Computed values

We ran r2SCAN+rVV10 on a vacant O site at the 180° domain wall lying in the (010) plane of the polar o-phase (Pca2₁) of HfO₂ (locally Pbca boundary, tetragonal motif reversed, polar layers not offset, defect with charge +1 at (0.25, 0.25, 0.25) in the paraelectric parent cell, O site in 4-fold coordination, 53 Å² of boundary per defect, boundary motion via O ions crossing the metal-atom plane) (remark: not checked against measurements; uncorrected for its images' field, which can attract the wall) and found that its barrier for the wall to step through the defect (easier direction) is 1.025 eV, its barrier for the wall to step through the defect (harder direction) is 1.063 eV, its highest overall climb for the wall to pass the defect (easier direction) is 1.086 eV and its highest overall climb for the wall to pass the defect (harder direction) is 1.087 eV.
We ran r2SCAN+rVV10 on (1-ethyl-1,4-cyclohexadiene)(ethylbenzene)ruthenium adsorbed on a full inhibitor layer of butylphosphonic acid (bound by BuPO3H2 + OH* → PC4H10O3* + H2O; 0.7 per nm²) on methyl-terminated amorphous SiO₂ with residual OH (2.8 Si-CH₃ and 1.4 OH per nm²), a model of SiOCH (lateral cell area: 1.45 nm²) (remark: one patch of a glass that a learned potential made; the slab may have a lower form) and found that its shortest distance from the molecule's C to an inhibitor's H is 2.48 Å, its height of the precursor's Ru above the undisturbed layer's top heavy atom is 1.8 Å and its net Bader charge of the adsorbed molecule is 0.02 e.
When a Si dangling bond (backed by two Si and one O) (charge +1; 1.0 Å into the Si from the Si/SiO2 interface at the channel's lower face; nearest its centre are Si at 0.0 Å, O at 1.6 Å and Si at 2.3 Å) in a stack of HfO2/SiO2 on Si(001) (model 2) is calculated with PBEsol on HSE06 geometries (remark: atoms' shifts narrowly missed their lab check; one small model of the interface), the initial-state Si 2p binding-energy shift caused by the defect (one atom 3.9 Å from the defect's centre) is 0.45 eV, the initial-state O 1s binding-energy shift caused by the defect (one atom 4.0 Å from the defect's centre) is 0.35 eV, the initial-state Si 2p binding-energy shift caused by the defect (mean over 2 atoms 4.0 Å from the defect's centre, the lower in value of 2 sorts there) is 0.34 eV, the initial-state Si 2p binding-energy shift caused by the defect (one atom 4.0 Å from the defect's centre, the higher in value of 2 sorts there) is 0.43 eV, the initial-state O 1s binding-energy shift caused by the defect (one atom 4.1 Å from the defect's centre) is 0.27 eV and the initial-state O 1s binding-energy shift caused by the defect (one atom 4.2 Å from the defect's centre) is 0.32 eV.
We ran transition-state theory on HSE06-D3(BJ)//r2SCAN+rVV10 with a CCSD(T) cluster correction on the etch step (*Si)GeH(OH)2 + HF(g) + H2O(g) → *SiH + GeHF(OH)2(g) + H2O(g) (HF breaking the last Ge-Si back bond, with H2O as the proton's relay) on H-terminated Si(111) (one H per surface Si atom) (periodic slab with a lateral area of 1.15 nm²) (remark: r2SCAN+rVV10 missed its lab check on barriers) and found that its log10 of the rate constant of crossing the barrier in s⁻¹ (from the adsorbed state, 25 °C) is -22.6, its log10 of the rate constant of crossing the barrier in s⁻¹ (from the adsorbed state, 250 °C) is -7.3 and its log10 of the rate constant of crossing the barrier in s⁻¹ (from the adsorbed state, 600 °C) is 0.7.
We ran hybrid DFT (HSE06) on interstitial H near the interface of Si3N4 on Si(001) (1.3 Å into the amorphous Si3N4 from interface 2, bonded to 1 N at charge +1, bonded to 1 Si at charge -1, Fermi level at the VBM of Si, against H2 molecules) (remark: one site in one model; a lower state of another sort isn't counted; the defect moves or rebonds away from this site; not checked against measurements) and found that its formation energy (charge 0) is 1.57 eV.
When an O atom (bonded to C and In) of gaseous isopropoxodimethylindium (InMe2(OiPr)) (free molecule) is calculated with PBEsol ΔSCF on r2SCAN+rVV10 geometries (remark: its lab check passed, but lacked some of these elements), the core-level O 1s binding energy (from the vacuum level, calibrated to one measured line) is 535.95 eV and the core-level O 1s binding-energy shift (relative to O bonded to 2 H in gaseous H2O) is -3.96 eV.
When the gas-phase insertion MoH2Cp2 + SiH2 → MoH(SiH3)Cp2 is calculated with ωB97X-D3(BJ), the activation entropy at 298 K and 1 bar (from separated reactants, singlet path) is -161.2 J/(mol K) and the zero-point contribution to the activation enthalpy (from separated reactants, singlet path) is 10.7 kJ/mol.
When a Ga atom (neighbours O at 1.95, 1.97, 2.05, 2.07 and 2.07 Å; H at 1.70 Å; nearest metal Ga at 3.02 Å; 1.7 Å from the defect) at interstitial H (charge -1; as H on metal; nearest metals Ga at 1.7 Å, Zn at 1.8 Å, Ga at 2.9 Å, Zn at 2.9 Å and Ga at 3.2 Å) in InGaZnO₄ in the amorphous state is calculated with r2SCAN ΔSCF (remark: not checked against measurements; a learned potential made the glass; usually not the lowest form at this charge; without the cell's charged background, about 0.2 eV higher per unit of positive charge), the core-level Ga 2p binding-energy shift (relative to its element's mean in the defect-free film) is -0.34 eV.
When trimethyl(pyrrolidino)silane adsorbed on bare W(110) (0.88 intact molecules per nm²) is calculated with vdW-DF2 (remark: the same calculation in r2SCAN+rVV10 missed its lab check), the adsorption energy (negative if bound) is -0.70 eV.
When gaseous As(OMe)2 (name: dimethoxoarsenic) is calculated with r2SCAN-D4//ωB97X-D3(BJ) (remark: not checked against measurements), the vertical ionization energy is 7.86 eV, the adiabatic ionization energy is 6.94 eV, the vertical electron affinity is 0.58 eV, the adiabatic electron affinity is 0.87 eV and the anion vertical detachment energy is 1.01 eV.
When a substitutional Fe impurity at the Zr site in monoclinic zirconium oxide (P2₁/c) (charge -1, spin 5/2, about C1 symmetry, nucleus: O with 3 Zr at 2.14 to 2.30 Å and 1 Fe at 2.17 Å, 2.17 Å from the atom with the most spin) is calculated with hybrid DFT (HSE06), the isotropic ¹⁷O hyperfine coupling a is -8.17 MHz, the axial ¹⁷O hyperfine coupling b (A∥ = a + 2b) is -2.08 MHz, the quadrupole coupling eQVzz/h of ¹⁷O is -1.25 MHz, the field-gradient asymmetry η is 0.61, the net spin on the atom (in its Voronoi cell) is 0.070 electrons and the net s spin on the atom (in its PAW sphere) is 0.005 electrons.
We ran DFT (r2SCAN) on the (110) facet of hafnium mononitride (HfN) (Fm3̄m) (16.0 Å slab cut with a step profile, in-plane cell lengths 4.52 and 6.40 Å, N lying 1.51 Å inward of the outermost atom) (remark: r2SCAN probably overstates the clean faces' magnetism) and found that its Bader charge is -1.85 e, its shortest N-Hf distance is 2.057 Å and its atomic magnetic moment is 0.01 μB.
We ran r2SCAN+rVV10//rev-vdW-DF2 on the reaction Ti(N(CH3)2)Cp(NH)* → Ti(N(CH3)2)(Cp)* + NH* on N/Ti-terminated TiN(100) (remark: the same calculation in rev-vdW-DF2 missed its lab check) and found that its activation barrier from the adsorbed reactant is 2.40 eV.
We ran r2SCAN ΔSCF on r2SCAN+rVV10 geometries on a C atom (in C6H5S; bonded to H and 2 C, and to O of the surface) of reacted PhSH (split into C6H5S (on O and Ru) and H (on Ru)) on Ru(0001) with a quarter monolayer of atomic oxygen adsorbed at hcp hollows in a (2×2) arrangement (surface coverage 0.99 nm⁻²) (remark: its lab check passed, but had no case like this; other products may be lower) and found that its core-level C 1s binding energy (from the Fermi level, calibrated to one measured line) is 285.62 eV.
When an F atom (bonded to Si) of intact adsorbed SiF4 on amorphous Al₂O₃ surface at a coverage of 7.2 F atoms per nm² (surface coverage 0.90 nm⁻²) is calculated with r2SCAN ΔSCF on r2SCAN+rVV10 geometries (remark: not checked against measurements; one small patch, and a learned potential made the glass; the surface is metastable, as it has a lower form; at best metastable, as a reacted form is lower; a bond of the surface opens), the core-level F 1s binding-energy shift (relative to F bonded to Si in gaseous SiF4) is -1.25 eV, the initial-state part of the F 1s shift (relative to F bonded to Si in gaseous SiF4) is -0.12 eV and the final-state (screening) part of the F 1s shift (relative to F bonded to Si in gaseous SiF4) is -1.13 eV.
When Sc-substituted polar orthorhombic HfO₂ with Sc on 12.5% of cation sites and 3.12% of the O sites vacant to compensate it ((111) film, +2% biaxial strain, one Hf₂₈Sc₄O₆₂ SQS) is calculated with DFT (LDA) (remark: not checked against measurements), the lattice constant a is 5.191 Å, the lattice constant b is 5.018 Å and the lattice constant c is 5.046 Å.
We ran scalar-relativistic Hartree-Fock on an isolated pair of neutral Co and Mo atoms (lowest electronic state found, relative to the separate atoms) (remark: not checked against measurements) and found that its interaction energy (0.6 Å apart) is 1001.3 eV, its interaction energy (0.7 Å apart) is 537.9 eV, its interaction energy (0.8 Å apart) is 301.1 eV, its interaction energy (0.9 Å apart) is 176.7 eV, its interaction energy (1 Å apart) is 107.8 eV and its interaction energy (1.1 Å apart) is 67.14 eV.
When Ru2Al3 (I4/mmm) (r2SCAN structure) is calculated with DFT (r2SCAN), the ballistic conductance per area (across the (001) plane) is 0.285 ×10¹⁵ S/m², the ballistic conductance per area (across the (100) plane) is 0.488 ×10¹⁵ S/m², the ballistic conductance per area (across the (110) plane) is 0.515 ×10¹⁵ S/m², the ballistic conductance per area (across the (101) plane) is 0.481 ×10¹⁵ S/m² and the ballistic conductance per area (across the (111) plane) is 0.512 ×10¹⁵ S/m².
We ran RPBE on the (112)[11̄0] symmetric tilt grain boundary in θ-CuAl₂ doped with interstitial oxygen (solute concentration per unit boundary area: 1.21 nm⁻²) (remark: not checked against measurements; may include another fault beside the boundary; a lower structure may exist) and found that its segregation energy from the same sort of site in bulk CuAl2 (negative if bound) (most stable site) is -0.23 eV.
We ran r2SCAN+rVV10 on Sc-doped rutile TiO₂ with 2 Sc replacing Ti and 1 O vacancy per 8 formula units (film orientation: (110), biaxial strain: +2%, configuration: lowest-energy found, space group: Imm2) (remark: not checked against measurements; for one orientation of the dopants) and found that its strain energy relative to the stress-free cell is 40.7 meV per formula unit and its mean in-plane stress (positive if tensile) is 9.6 GPa.
We ran harmonic transition-state theory on rev-vdW-DF2 on the reaction Ir(CH2CHCH2)(CO)3* + O* → Ir(CH2CCH2)(CO)3* + OH* on Ir(111) (remark: this method missed its lab check on barriers; a bond is so stretched that an adsorbate may be little more than its pieces; a ligand is bound by another atom than usual; the barrier may be far too high, as the path may not begin at the reactant's lowest pose) and found that its log10 of the forward rate constant in s⁻¹ (200 °C, per site at unit coverages) is -1.0, its log10 of the forward rate constant in s⁻¹ (300 °C, per site at unit coverages) is 1.5 and its log10 of the forward rate constant in s⁻¹ (400 °C, per site at unit coverages) is 3.3.
We ran RPBE//rev-vdW-DF2 on Al/Ir-terminated IrAl(110) with adsorbed CH₃N(CH₂)CH₃ (remark: the same calculation in rev-vdW-DF2 missed its lab check) and found that its formation energy (against CH4(g), NH3(g) and H2(g)) is 3.39 eV.
When the reaction Si-C + H2 → Si-H + H-C of one molecule with one Si-C bond in organosilicate glass (SiCOH) with CH2 as a quarter of its bridges (modelled as Si32C16O48H32) (at one 1.87 Å bond picked for a low product, with the attacked Si bonded to 2 O and 2 C, and the leaving C to 2 H and 2 Si at angles of 107°, 111° and 116° to the bond, in the product) is calculated with r2SCAN+rVV10 (remark: the glass is a bond-switching model), the distance from the attacked Si to the leaving C is 3.55 Å, the distance from the attacked Si to the molecule's attacking H is 1.47 Å, the distance from the molecule's attacking H to the transferred H is 2.29 Å and the distance from the leaving C to the transferred H is 1.09 Å.
When interstitial O in amorphous In-Ga-Zn oxide (In:Ga:Zn = 2:1:1) (at a site where it rests at charge 0 as a peroxide ion, with O bonded to Ga at 2.01 Å, In at 2.18 Å, and O bonded to In at 2.20 Å, In at 2.21 Å, In at 2.60 Å, Fermi level at the conduction band minimum, against ½O2) is calculated with hybrid DFT (HSE06) (remark: a learned potential made the glass; not checked against measurements, and a related check on crystals missed; a single hole may be bound too weakly; one site in one model), the formation energy (charge -1) is 0.60 eV.
We ran transition-state theory on optB88-vdW//r2SCAN+rVV10 on the reaction N-H* + HfCp(NMe2)3 → N-Hf(C5H5)(NMe2)2* + HNMe2 (HfCp(NMe2)3 = (cyclopentadienyl)tris(dimethylamido)hafnium) at a full inhibitor layer of benzenethiol (bound by PhSH + NH2* → C6H5S* + NH3; 3.4 per nm²), less one molecule per cell, on a-Si₃N₄ slab terminated by NH₂ (4.3 nm⁻²) and NH (4.3 nm⁻²) (in-plane cell area 1.16 nm², pressure of the gas 10 Pa) (remark: not checked against measurements; its edge-sharing tetrahedra may be unusually reactive; one patch of a glass that a learned potential made; the slab has a lower form; with estimated vibrations) and found that its Arrhenius activation energy of the reaction from the adsorbed state (250 °C) is 1.79 eV, its log10 of the rate constant of the reaction from the adsorbed state in s⁻¹ (250 °C) is -7.4, its log10 of the reverse rate constant in s⁻¹ (250 °C) is 12.3 and its log10 of the reaction probability per collision (250 °C) is -16.6.
When gaseous AsF (name: arsenic monofluoride) is calculated with B2GP-PLYP-D3(BJ)//ωB97X-D3(BJ) (remark: not checked against measurements), the vertical ionization energy is 9.38 eV, the adiabatic ionization energy is 9.29 eV, the vertical electron affinity is 0.83 eV, the adiabatic electron affinity is 0.94 eV and the anion vertical detachment energy is 1.02 eV.
When wurtzite Al₀.₇₅Sc₀.₂₅N doped with 16.7% Y on the cation sites ((0001) film, +1% biaxial strain, one Al₂₈Sc₁₂Y₈N₄₈ SQS) is calculated with DFT (PBEsol) (remark: the same calculation in r2SCAN+rVV10 missed its lab check), the electromechanical coupling kt² is 28.9 %.
We ran r2SCAN+rVV10//rev-vdW-DF2 on breakdown of Mo(CO)5 already adsorbed on molybdenum (111) into Mo(CO)4* and CO* (remark: the same calculation in rev-vdW-DF2 missed its lab check) and found that its activation barrier from the adsorbed reactant is 0.17 eV.
We ran hybrid DFT (HSE06) on a native C interstitial adjacent to a substitutional P impurity at the Si site in 4H-silicon carbide (4H polytype, charge +1, spin 1, on the hexagonal site of Si, about Cs symmetry, nucleus: P with 4 C at 1.70 to 1.82 Å, part of the defect, 2.61 Å from the atom with the most spin) (remark: the isotropic part lacks core polarization) and found that its principal ³¹P hyperfine value (smallest in size) is 145 MHz, its principal ³¹P hyperfine value (middle in size) is 150 MHz and its principal ³¹P hyperfine value (largest in size) is 178 MHz.
When the gas-phase dissociation GeH(NMe2)⁻ → Ge(NMe2) + H⁻ is calculated with ωB97M-V//ωB97X-D3(BJ) (remark: not checked against measurements), the dissociation energy at 0 K is 2.40 eV.
When the product complex of the gas-phase protolysis Ir(acac)(cod) + HCl → Ir(cod)Cl + Hacac (singlet; Hacac: acetylacetone (enol), acac: acetylacetonate, cod: 1,5-cyclooctadiene) is calculated with ωB97X-D3(BJ), the H-O distance (bond that the reaction forms) is 0.99 Å and the H-O Mayer bond order (bond that the reaction forms) is 0.91.
We ran transition-state theory on ωB97M-V//r2SCAN+rVV10 on the reaction HfCl4 → HfCl3* + Cl* on amorphous TiO2 with 4.1 OH per nm² (1.46 nm² cell, gas at 10 Pa) (remark: r2SCAN+rVV10 missed its lab check on sticking probabilities; one patch of a glass that a learned potential made; other bonds change too; the product can fall back, so it assumes a further step that takes 1 s) and found that its log10 of the net rate per site in s⁻¹, ignoring competing reactions (150 °C) is -6.2, its log10 of the net rate per site in s⁻¹, ignoring competing reactions (250 °C) is -5.1, its log10 of the net rate per site in s⁻¹, ignoring competing reactions (350 °C) is -4.4 and its log10 of the net rate per site in s⁻¹, ignoring competing reactions (450 °C) is -3.9.